DFT results

[DFT-PBEsol] Cd3Zn2SeTe4 (space group #160): formation energy = -0.41 eV/atom
[DFT-PBEsol] AlNiF6 (space group R-3): formation energy = -2.48 eV/atom
[r²SCAN+D3(BJ)] GeS2 (space group #137): formation energy = -0.44 eV/atom; vs experiment: GeS2 (phase not stated): formation enthalpy = -125.4 kJ/mol (298 K)
[hybrid DFT (HSE06)] Rb2MnCl5Br (space group I4mm): formation energy = -1.49 eV/atom
[DFT-PBEsol] Zr2Ta2Rh (space group #139): formation energy = -0.32 eV/atom
[DFT-PBEsol] YGeNO2 (space group Imma): formation energy = -1.94 eV/atom
[LAK] ordered Mg0.5Cd0.5Sc (space group #123): formation energy = -0.16 eV/atom
[r²SCAN+D3(BJ)-ATM] beta-BeO: formation energy = -2.98 eV/atom; vs experiment: BeO (hexagonal, P63mc): formation enthalpy = -610.9 kJ/mol (293 K)
[DFT (r2SCAN)] Na2InRhCl6 (space group R3): formation energy = -1.39 eV/atom
[PET-MAD-S 1.6 (machine-learned potential)] TiCuGaAl (space group #47): formation energy = -0.41 eV/atom
[hybrid DFT (HSE06)] Al4P3N (space group Pm-3m): formation energy = -0.21 eV/atom
[SCAN] LaPdGa3 (space group #107) (remark: doubtful: it includes the strain energy of another functional's geometry): formation energy = -0.86 eV/atom
[DFT-PBEsol] TiTaNbC3 (space group #164): formation energy = -0.78 eV/atom
[PET-MAD-S 1.6 (machine-learned potential)] Cs3In2I5 (space group #12): formation energy = -1.36 eV/atom
[DFT-PBEsol] BaZn (space group #63): formation energy = -0.15 eV/atom
[vdW-DF-cx] ScInAl2N4 (space group #115): formation energy = -1.31 eV/atom